Simulation summary

stannite copper zinc silicon sulfide; r2SCAN shifted to the HSE06 gap; calculated absorption threshold measured from the band-gap energy: 0.12 eV; photon energy at which the direct absorption coefficient reaches 10 μm⁻¹: 3.72 eV; direct absorption coefficient at 589 nm: 0.00 per μm; photovoltaic efficiency limit of a 0.5 μm film from direct optical transitions: 8.7 %